compound & space group & system & theory & remark & maximum zone-center phonon frequency (no LO-TO splitting) [cm-1] \\
\hline
TiRhAg$_{2}$ & No. 139 & at 3 gigapascals & PET-OMat-S (machine-learned potential) & without LO-TO splitting & 229 \\
Ge$_{6}$SiC & No. 160 & +1% uniaxial deformation along [0001], cell otherwise fixed & DFT (PBEsol) & without LO-TO splitting & 715 \\
LiZrSe$_{2}$ & No. 164 & -0.75% uniaxial strain parallel to [0001] & r2SCAN meta-GGA & without LO-TO splitting & 329 \\
Zn$_{2}$SeCl$_{2}$ & No. 164 & - & PBEsol+D3 & without LO-TO splitting & 268 \\
La4SnP & P4/mmm & - & DFT (PBEsol) & without LO-TO splitting & 239 \\
PdSn$_{2}$ & No. 225 & +3% uniaxial strain parallel to [001] & PET-OMAD-S (machine-learned potential) & without LO-TO splitting & 139 \\
Ra$_{2}$YAsO$_{6}$ & No. 225 & - & BEEF-vdW & without LO-TO splitting & 649 \\
AgAlSiS4 & I-4 & - & r2SCAN meta-GGA & without LO-TO splitting & 524 \\
Rb$_{2}$PtSe$_{2}$ & No. 71 & under biaxial strain of +3.6% in the (100) plane, other dimensions fixed & PET-OMat-S (machine-learned potential) & without LO-TO splitting & 197 \\
NbWAl & No. 74 & - & DFT (PBEsol) & without LO-TO splitting & 524 \\
LiCuHfBr$_{6}$ & No. 146 & shear strain of +1.5% between the [1$\bar{1}$00] and [0001] directions & HSE06+D3(BJ) & without LO-TO splitting & 264 \\
TiCuB & No. 63 & under biaxial strain of -2.25% in the (001) plane & r2SCAN meta-GGA & without LO-TO splitting & 835 \\
W$_{4}$Rh & No. 139 & - & MACE-MPA-0 (machine-learned potential) & without LO-TO splitting & 146 \\
NiAgIn$_{4}$ & No. 123 & at 3 gigapascals & HISS & without LO-TO splitting & 203 \\
Ga$_{5}$P$_{4}$Sb & No. 119 & - & MACE-MPA-0 (machine-learned potential) & without LO-TO splitting & 348 \\
K$_{2}$TlBiI$_{4}$Br$_{2}$ & No. 1 & - & MACE-MPA-0+D3(BJ) (machine-learned potential) & without LO-TO splitting & 128 \\
Be$_{2}$SnZn$_{2}$S$_{5}$ & No. 44 & - & DFT (PBEsol) & without LO-TO splitting & 594 \\
Al$_{5}$As$_{2}$Sb$_{3}$ & No. 160 & - & PET-OMat-S (machine-learned potential) & without LO-TO splitting & 356 \\
Na2LaBiS4 & P2/m & +1.5% uniaxial strain along [100] & r2SCAN meta-GGA & without LO-TO splitting & 263 \\
InGaBP$_{3}$ & No. 186 & - & PET-OMAD-S (machine-learned potential) & without LO-TO splitting & 687 \\
YIn$_{2}$Ga$_{2}$ & No. 139 & - & HSE06 hybrid DFT & without LO-TO splitting & 188 \\
AlCl3 & R-3 & - & HSE06+D3 & without LO-TO splitting & 455 \\
NbMoNiAl & No. 216 & - & HSE06 hybrid DFT & without LO-TO splitting & 301 \\
HgCd3Se3Te & P3m1 & on the lattice of HgZn3Se3Te & DFT (PBEsol) & without LO-TO splitting & 238 \\